Calculated properties

| Formula | Symmetry | Functional | Formation energy per atom [eV per atom] |
|---|---|---|---|
| YCuAs2 | P4/nmm, No. 129 | DFT (PBEsol) | -0.87 |
| Al6PN2As3 | P31m, No. 157 | MACE-MPA-0 (machine-learned potential) | -0.62 |